{"compound": "anticotunnite Li2O", "system": "(102) facet", "method": "r²SCAN", "surface energy σ [J/m^2]": 0.92}
{"compound": "Be2BPN4", "space_group": "I-4", "system": "(123) surface", "method": "r²SCAN", "remark": "may be polar", "surface energy σ [J/m^2]": 3.00}
{"compound": "tetragonal HfO8ScSiV", "space_group": "I-4m2", "system": "(100) facet", "method": "r²SCAN", "surface energy σ [J/m^2]": 0.88}
{"compound": "tetragonal Au6InPd", "space_group": "I4/mmm", "system": "(112) facet", "method": "r²SCAN", "surface energy σ [J/m^2]": 0.97}
{"compound": "NiMnAl2O6", "space_group": "R3", "system": "(10-14) surface", "method": "r2SCAN+U", "remark": "may be polar", "surface energy σ [J/m^2]": 1.75}
{"compound": "Y5GaS4", "space_group": "I4/m", "system": "(100) surface", "method": "r²SCAN", "surface energy σ [J/m^2]": 0.96}
{"compound": "orthorhombic As9Ga7Zn2", "space_group": "Imm2", "system": "(100) facet", "method": "r²SCAN", "surface energy σ [J/m^2]": 0.71}
{"compound": "cubic AsLa", "space_group": "Pm-3m", "system": "(221) facet", "method": "r2SCAN+rVV10", "remark": "perhaps lowered by a distortion", "surface energy σ [J/m^2]": 0.83}
{"compound": "Zr3Ta2Si3C", "space_group": "P63/mcm", "system": "(11-20) surface", "method": "r²SCAN", "surface energy σ [J/m^2]": 2.35}
{"compound": "NiSi2", "space_group": "Fm-3m", "system": "(111) surface, no spin", "method": "PBEsol", "surface energy σ [J/m^2]": 1.23}
{"compound": "orthorhombic ClHOZn", "space_group": "Pbca", "system": "(010) facet", "method": "r²SCAN", "surface energy σ [J/m^2]": 0.30}
{"compound": "monoclinic Au3Ba10I17", "space_group": "P2_1/m", "system": "(001) facet, another termination", "method": "r2SCAN+rVV10", "surface energy σ [J/m^2]": 0.39}